Simulation summary

Compound; Case; Functional; Remark; Result
AlMe3 adsorbed on Si0.5Ge0.5(100)-(2×1), with one Cl on each dimer atom; undissociated, 0.82 molecules/nm²; ωB97M-V//r²SCAN+rVV10; "not checked against measurements; one random arrangement of the alloy; counts from the monomer, though the vapour can be largely dimers; at best metastable, as a reacted form is lower in r2SCAN+rVV10"; adsorption energy (negative if bound) -0.45 eV
SiMe3(NMe2) adsorbed on fluorinated monoclinic HfO2(-111), with 18.3 F per nm²; undissociated, 0.76 molecules/nm²; HSE06-D3//r²SCAN+rVV10; "not checked against measurements; the surface is metastable, as it has a lower form; a bond of the surface opens"; adsorption energy (negative if bound) -1.36 eV
AlCl3 on the clean, siloxane-closed (0001) surface of α-quartz SiO2; undissociated, 0.70 molecules/nm²; HSE06-D3//r²SCAN+rVV10; "not checked against measurements; counts from the monomer, though the vapour can be largely dimers"; adsorption energy (negative if bound) -0.84 eV
HCl on β-Si3N4(10-10) with surface coverages of 4.5 NH2/nm² and 4.5 NH/nm²; undissociated, 0.76 molecules/nm²; HSE06-D3//r²SCAN+rVV10; "not checked against measurements; at best metastable, as a reacted form is lower in r2SCAN+rVV10"; adsorption energy (negative if bound) -0.25 eV
SiCl4/H:4H-SiC(0001), with each top-layer Si bonded to a single H; undissociated, 1.02 molecules/nm²; ωB97M-V//r²SCAN+rVV10; not checked against measurements; adsorption energy (negative if bound) -0.36 eV
IrI3 on the silicon-terminated IrSi(011) surface, Miller index referred to axes b < a < c; -; optB88-vdW//rev-vdW-DF2; the same calculation in rev-vdW-DF2 missed its lab check; "adsorption energy (negative if bound) -5.15 eV; formation energy (against Ir(s), HI(g) and H2(g)) -3.42 eV"
SiH4 adsorbed on amorphous Al2O3 with 7.2 F per nm²; undissociated, 0.90 molecules/nm²; r²SCAN+rVV10; "not checked against measurements; one small patch, and a learned potential made the glass; the surface is metastable, as it has a lower form"; adsorption energy (negative if bound) -0.45 eV
(CH3)2AlCl adsorbed on Si(100)-(2×1) with each dimer atom bonded to a single Cl; undissociated, 0.85 molecules/nm²; CCSD(T)-corrected RPA+rSE//r²SCAN+rVV10; "not checked against measurements; counts from the monomer, though the vapour can be largely dimers; at best metastable, as a reacted form is lower in r2SCAN+rVV10"; adsorption energy (negative if bound) -0.39 eV